r²SCAN run on NaZnH3 in Pbcm finished: atomic volume = 11 A^3/atom